| compound | system | functional | remark | enthalpy of mixing from the two-dimensional end members Hf₂SSe₂Te and Zr₂SSe₂Te of the same structure type [meV atom⁻¹] |
|---|---|---|---|---|
| Hf₃ZrS₂Se₄Te₂ | 2D sheet | optB88-vdW | doubtful: it includes the strain energy of another functional's geometry | -0.894 |